First-principles data

| compound | case | functional | shortest Mo_mol···Mo_surf contact [Å] |
|---|---|---|---|
| bare Mo(110) slab | MoOF4 adsorbed on a full inhibitor layer of (dimethylamino)trimethylsilane (bound by SiMe3(NMe2) → SiC5H14N* + ½ H2; 2.0 per nm²), less one molecule per cell,, cell footprint 1.54 nm² | r²SCAN+rVV10 | 2.47 |